Simulation summary

- rhombohedral Li2Sr6SbAsO12 (R-3), (11-20) in-plane biaxial strain of +1.6%: r2SCAN+SOC CBM effective mass 0.44 mₑ
- Zr2TiGeO8 (Cm): LDA (remark: doubtful) CBM effective mass 7.28 mₑ
- Ga2AlN3 (P3m1), -1.5% biaxial strain in the (0001) plane: PBEsol CBM effective mass 0.23 mₑ
- monoclinic ordered Sn0.5Ge0.5Te (P2_1/m): LDA (remark: doubtful: the gap is so narrow that the bands may be inverted) CBM effective mass 0.13 mₑ
- cubic Mg3P2: PBEsol CBM effective mass 0.32 mₑ
- Sn3GeSSe7, 2D slab, biaxial in-plane strain ε = -1%: PBE (remark: doubtful) CBM effective mass 0.35 mₑ
- orthorhombic tin silicide SnSi2 (Imm2): r²SCAN (remark: doubtful: the k-points may have missed a band edge, or a crossing of bands) CBM effective mass 0.24 mₑ
- Sr2AlNbO6 (P4/mmm): PBE (remark: doubtful) CBM effective mass 0.42 mₑ